| Crystal | Case | Theory | Remark | Isotropic hyperfine constant a_iso of tellurium-125 [MHz] | Anisotropic ¹²⁵Te hyperfine constant b (A∥ = a + 2b) [MHz] |
|---|---|---|---|---|---|
| GaAs (gallium arsenide) | Te(As)–v(Ga) center, charge -1, spin 1/2, about Cs symmetry, nucleus: Te with 3 Ga at 2.63 to 2.65 Å, part of the defect, 3.71 Å from the atom with the most spin | HSE06 | sensitive to the k-mesh; rough, as it's sensitive to the k-mesh; the isotropic part lacks core polarization; in a test radical the isotropic part was over 25% off the all-electron value | -1.86 | -9.22 |
| Si | Sb(Si)–Te(Si) center, charge 0, spin 1/2, about C3v symmetry, nucleus: Te with 3 Si at 2.56 to 2.57 Å and 1 Sb at 3.25 Å, part of the defect, 2.56 Å from the atom with the most spin | PBEsol on HSE06 geometries | the cell is far too small for this state; the isotropic part lacks core polarization; in a test radical the isotropic part was over 25% off the all-electron value | -1407 | -30.5 |